1. hydroxylated β-Ga2O3(010), with 5.8 terminal OH and 5.8 bridging OH per nm², band of the torsion of OH bonded to Ga (the higher in wavenumber of 2 such; 2 modes per cell), 1.4 nm² cell: DFT (PBEsol) (remark: not checked against measurements) infrared intensity per cell for polarization perpendicular to the surface 1.2 km/mol
2. aniline adsorbed on Ge(100)-(2×1), with one Cl on each dimer atom, not dissociated, surface concentration 0.78E14 cm-2: r2SCAN+rVV10 (remark: not checked against measurements) ΔE_ads (negative means binding) -0.42 eV
3. antipolar orthorhombic (Pbca) HfO2 with Sr on 3.12% of the cation sites and compensating vacancies on 1.56% of the O sites, clamped to the polar phase's (111) plane at -2% biaxial strain, in its own lowest orientation, one quasi-random Hf31SrO63 cell: r2SCAN+rVV10 volume per cation site 32.50 Å³, in-plane film stress, averaged over the two in-plane directions (tensile > 0) -7.3 GPa
4. α-alumina (space group R-3c), O self-interstitial, charge +2, spin 1, about C1 symmetry, nucleus: O with 4 Al at 1.91 to 2.18 Å and 1 O at 2.11 Å, 2.11 Å from the atom with the most spin: PBEsol on HSE06 geometries (remark: a lower, rearranged state exists; the ground state is unsure) a_iso(¹⁷O) -14.1 MHz, anisotropic ¹⁷O hyperfine coupling constant b (A∥ = a + 2b) -36.1 MHz, ¹⁷O nuclear quadrupole coupling e²Qq/h -5.40 MHz, Voronoi spin population of the atom 0.446 electrons
5. the aqueous reaction CH6O6Si4 (SMILES C[Si]12O[SiH]3O[SiH](O[SiH](O3)O1)O2) + H2O → CH8O7Si4 (SMILES C[Si]1(O)O[SiH]2O[SiH](O)O[SiH](O2)O1), undissociated molecules at 1 mol/L in pure water, no explicit solvent: DLPNO-CCSD(T)/CBS//B3LYP-D4 plus ωB97M-V/SMD solvation (remark: checked against only a few measurements) reaction free energy at 25 °C -42.1 kJ/mol
6. transition state of the gas-phase ligand exchange NbH3Cp2 + SiH3N(CH3)2 → NbH2(N(CH3)2)Cp2 + SiH4, on the singlet potential energy surface: ωB97X-D3(BJ) interatomic distance R(Nb-H) of the cleaving bond 2.30 Å, Mayer bond index of the breaking Nb···H bond 0.25, interatomic distance R(Si-N) of the cleaving bond 1.98 Å, Mayer bond index of the breaking Si···N bond 0.52, interatomic distance R(Nb-N) of the incipient bond 2.43 Å, Mayer bond index for the forming Nb-N bond 0.43
7. HF adsorption on GaN(0001) covered by NH2 on 0.75 and NH3 on 0.25 of the top Ga atoms, coverage 0.95 per nm², reacted: split into F (on Ga) and H (on N), 1 F-H bond opened: ωB97M-V//r2SCAN+rVV10 (remark: not checked against measurements; the slab has an unscreened polarization field; other products may be lower) reactive adsorption energy from the gas (negative if exothermic) -1.32 eV
8. gas-phase dissociative ionization e⁻ + PH2(SiMe3) → PH2 + SiMe3⁺ + 2 e⁻: PBE0-D3(BJ)//ωB97X-D3(BJ) (remark: not checked against measurements) thermochemical threshold Eth(0 K) 9.37 eV
9. CH2C_ads → CHC_ads + H_ads on silicon-terminated NiSi2(111): optB88-vdW//rev-vdW-DF2 (remark: not checked against measurements) reaction energy with each species adsorbed separately 0.64 eV
10. zinc-blende gallium antimonide, substitutional Ge impurity at the Ga site, BTE-RTA, T = 300 K, q = +1, n_def = 1e20 cm⁻³, carrier-phonon scattering not included: HSE06 (partly with r2SCAN force constants) + T-matrix and Boltzmann transport (remark: the same calculation in r2SCAN missed its lab check on dopants that give free carriers; the defect's scattering is probably a little low; the change in the bonds probably reaches beyond the atoms calculated) cut-off frequency below which phonon modes account for 50% of the lattice heat conduction 1.2 THz, cutoff phonon mean free path for 50% accumulation of κ_lat 660 nm
11. atomic nitrogen on the bare Mo(110) surface, coverage of 0.89 nm⁻²: vdW-DF2 shortest bond from adsorbate N to surface Mo 1.99 Å
12. SrNbO3 (space group Pnma), r2SCAN structure, axes a < c < b: PBEsol + Boltzmann transport with a constant mean free path (remark: not checked against measurements) transverse orbital magnetoresistance Δρ/ρ at Bλ = 100 T nm (averaged over three axes) 0.47 %, transverse orbital magnetoresistance Δρ/ρ at Bλ = 1000 T nm (averaged over three axes) 12 %, ordinary (orbital) longitudinal magnetoresistance averaged over three axes at a field–mean-free-path product of 100 T nm 0.22 %, ordinary (orbital) longitudinal magnetoresistance averaged over three axes at a field–mean-free-path product of 1000 T nm 6.6 %
13. cobalt (Co) (space group Fm-3m), vacancy-trapped nitrogen, ferromagnetic state, N–Co coordination number 5, including the cost of creating the vacancy, N from gaseous N2: RPBE (remark: not checked against measurements) dissolution energy neglecting zero-point vibrations 2.00 eV, E_sol (with ZPE) 2.02 eV
14. gas-phase reaction cyclo[C(CH2CH3)(SiH3)CHCHCHCH] → cyclo[C(SiH3)CHCHCHCH] + C2H5: a collision-limit estimate on PBE0-D3(BJ) with Lindemann falloff (remark: not checked against measurements) log₁₀ kub (s⁻¹), upper bound at T = 300 °C and p(N2) = 100 Pa -5.1
15. cubic YSn3: r2SCAN+SOC (remark: not checked against measurements) ballistic conductance per unit area across the (001) plane 0.798 ×10¹⁵ S/m², ballistic conductance per unit area across the (110) plane 0.772 ×10¹⁵ S/m², ballistic conductance per unit area across the (111) plane 0.764 ×10¹⁵ S/m², average Sharvin conductance per unit area over all plane orientations 0.783 ×10¹⁵ S/m²
16. antipolar orthorhombic (Pbca) Hf0.5Zr0.5O2 with Sc on 6.25% of the cation sites and compensating vacancies on 1.56% of the O sites, clamped to the polar phase's (111) plane at +3% biaxial strain, in its own lowest orientation, one quasi-random Hf15Zr15Sc2O63 cell: DFT (r2SCAN) (remark: not checked against measurements) ΔE relative to the polar Pca2_1 film 5.2 meV per formula unit
17. anatase TiO2 with 2 Sc for Ti and 1 O vacancy in 16 formula units, lowest arrangement found, stress-free, space group Pm, the ideal anatase cell's axes a ≤ b: r2SCAN+rVV10 (remark: not checked against measurements) lattice parameter a 3.786 Å, lattice parameter b 3.793 Å, unit cell parameter c 9.717 Å, cell volume per formula unit 34.89 Å³, max. cell-angle deviation from 90° 0.2 deg
18. In-Ga-Zn oxide (amorphous, 2:1:1 metal atomic ratio), O atom (bonded to 3 In and 1 Zn at 2.04 to 2.23 Å), defect-free, melt-quenched sample 6: DFT (r2SCAN) (remark: such values missed their lab check; a learned potential made the glass) ¹⁷O quadrupolar coupling constant C_Q -1.80 MHz, asymmetry parameter of the nuclear quadrupole interaction 0.64
19. aqueous reaction Si(OH)3(C≡CH) + H2O → C2H2 + Si(OH)4, 1 M in pure H2O, no dissociation, no explicit solvent waters: ωB97M-V/C-PCM//B3LYP-D4 (remark: checked against only a few measurements) reaction free energy at 25 °C -72.9 kJ/mol
20. gaseous VO, name: vanadium monoxide: CCSD(T)//ωB97X-D3(BJ) (remark: not checked against measurements) VIE 7.27 eV, vertical electron affinity EA_v 1.16 eV
21. electron-impact ion-pair formation from gas-phase SiH2Cl2 giving SiHCl2⁺ and H⁻: r2SCAN-D4//ωB97X-D3(BJ) (remark: not checked against measurements) thermochemical threshold Eth(0 K) 10.92 eV
22. wurtzite ZnO (space group P63mc), Sr on Zn's site: hybrid DFT (HSE06) stable dopant charge state q (the only one) 0.00 e
23. Rh(acac) adsorbed on Rh(211), acac: acetylacetonate: RPBE//rev-vdW-DF2 (remark: the same calculation in rev-vdW-DF2 missed its lab check) reaction energy to form it from solid rhodium and gaseous CH4, H2O and H2 6.24 eV
24. O2 on clean CoSi2(111) with a Si-Co-Si trilayer termination, not dissociated, surface concentration 0.91E14 cm-2: r2SCAN+rVV10 (remark: at best metastable, as a reacted form is lower in r2SCAN+rVV10; a bond of the surface opens) net atoms-in-molecules (Bader) charge on the adsorbate -1.64 e, work function change upon adsorption 0.32 eV, modulus of the adsorbate's Hirshfeld-projected spin magnetic moment 0.00 μB